First-principles data

formula  space group  case  functional  remark  quadrupole coupling eQVzz/h of ¹¹⁵In [MHz]  net spin on the atom (in its Voronoi cell) [electrons]
InGaZnO₄  P2/m, No. 10  v_Zn, Ga and Zn ordered in rows, charge +1, spin 1/2, about C1 symmetry, nucleus: In with 6 O at 2.15 to 2.25 Å, 3.97 Å from the atom with the most spin  DD-PBE0 on HSE06 geometries  the state is in doubt  171  0.000
bixbyite In₂O₃  -  Na_In, charge -1, spin 1/2, on the In site with 6 O at a mean 2.18 Å, about C1 symmetry, nucleus: In with 6 O at 2.08 to 2.40 Å, 2.4 Å from the atom with the most spin  r2SCAN on HSE06 geometries  this charge is never the stable one  117  -0.006